DFT results

| Compound | Space group | System | experiment | Functional | Remark | Surface energy [J/m2] |
|---|---|---|---|---|---|---|
| TiAl3N4 (1 0 0) | #139 | thickness t = 6.2 Å | - | optB88-vdW | doubtful: it includes the strain energy of another functional's geometry | 1.55 |
| α-Ti | P63/mmc | (10-11) surface, 11.0 Å film | Ti (P63/mmc): mean surface energy = 1.7 J/m² | HISS | doubtful: it includes the strain energy of another functional's geometry | 2.29 |
| TiTa4Nb5 (1 0 1) | #123 | thickness t = 9.6 Å | - | r2SCAN+SOC | doubtful: it includes the strain energy of another functional's geometry | 2.49 |
| LaCoPdP2 (1 1 0) | #129 | thickness t = 6.2 Å | - | DFT-HSE06 | doubtful: it includes the strain energy of another functional's geometry | 1.38 |
| Ag4Zn3 (1 0 0) | #139 | thickness t = 4.6 Å | - | DFT-HSE06 | doubtful: it includes the strain energy of another functional's geometry | 0.98 |
| ZrCd (1 0 1) | #129 | thickness t = 8.7 Å | - | DFT-PBEsol | - | 1.46 |
| cassiterite (SnO2) | - | (1 0 1) surface, thickness t = 10.7 Å | - | HSE12 | doubtful: it includes the strain energy of another functional's geometry | 1.70 |
| YCu4As2 (0 0 1) | #136 | thickness t = 9.7 Å | - | DFT-r2SCAN | - | 1.15 |
| BaSr4Ca (1 0 1) | #123 | thickness t = 13.3 Å | - | DFT-r2SCAN | - | 0.42 |
| Ir2Ni | I4/mmm | (001) surface, 5.4 Å film | - | vdW-DF-C09 | doubtful: it includes the strain energy of another functional's geometry | 3.83 |
| NaYSSe (11-20) | #160 | thickness t = 4.0 Å | - | r2SCAN+D3(BJ)-ATM | - | 0.79 |
| Ni4Zn3Ge (1 0 0) | #139 | thickness t = 3.8 Å | - | DFT-PBEsol | - | 1.64 |
| PtAu4Ag4 (0 0 1) | #139 | thickness t = 8.2 Å | - | EAM (force field) | - | 1.12 |
| Na2TiTeO6 (11-20) | #148 | thickness t = 5.4 Å | - | MACE-MPA-0 (machine-learned potential) | - | 0.70 |
| In5N3P2 | R3m | (11-20) surface, 3.7 Å film | - | DFT (LDA) | doubtful: it includes the strain energy of another functional's geometry | 0.69 |
| ordered Ca2AgIn0.5Ga0.5 (11-20) | #166 | thickness t = 10.4 Å | - | DFT-PBEsol | - | 0.70 |
| Hf4PdCu (1 1 0) | #123 | thickness t = 6.7 Å | - | N12 | doubtful: it includes the strain energy of another functional's geometry | 2.11 |
| LaCoAl | Pbcm | (100) surface, 11.1 Å film | - | PET-OMat-S (machine-learned potential) | - | 0.50 |
| K2SbBr5 (0 0 1) | #5 | thickness t = 15.7 Å | - | DFT-r2SCAN | - | 0.07 |
| SrScAs (1 0 1) | #129 | thickness t = 11.6 Å | - | DFT-r2SCAN | - | 0.74 |
| Y2PTe (11-20) | #194 | thickness t = 6.1 Å | - | DFT (LDA) | doubtful: it includes the strain energy of another functional's geometry | 1.38 |
| K2TeBr4I2 | C2/m | (001) surface, 12.9 Å film | - | MACE-MPA-0 (machine-learned potential) | - | 0.04 |
| Al (1 1 0) | #139 | thickness t = 4.0 Å | Al (Fm-3m): mean surface energy = 0.98 J/m² (crystal-vapor) | PET-OMAD-S (machine-learned potential) | doubtful | 1.05 |
| Pt3Pd2Cu (10-10) | #164 | thickness t = 7.1 Å | - | EAM (force field) | - | 2.27 |
| L21 ScPt2In (1 1 0) | - | thickness t = 6.9 Å | - | PET-MAD-S 1.6 (machine-learned potential) | - | 1.07 |
| Ag2PdSn | P-6m2 | (11-20) surface, 9.0 Å film | - | r2SCAN+SOC | doubtful: it includes the strain energy of another functional's geometry | 0.57 |
| Ti3MoGa2 (1 1 0) | #123 | thickness t = 6.8 Å | - | r2SCAN+SOC | - | 1.99 |
| BaNb2O6 (1 1 0) | #12 | thickness t = 10.8 Å | - | MACE-MPA-0 (machine-learned potential) | - | 0.48 |
| NbFe3Ga2 (10-10) | #164 | thickness t = 10.7 Å | - | DFT-PBEsol | - | 2.66 |
| ordered MgSe0.8Te0.2 (1 0 0) | #119 | thickness t = 4.3 Å | - | DFT-r2SCAN | - | 0.42 |
| LiTlSe2 (1 1 0) | #122 | thickness t = 10.5 Å | - | DFT (LDA) | doubtful: it includes the strain energy of another functional's geometry | 0.48 |
| Na3CrO4 (1 0 0) | #121 | thickness t = 10.0 Å | - | DFT-HSE06 | doubtful: it includes the strain energy of another functional's geometry | 0.69 |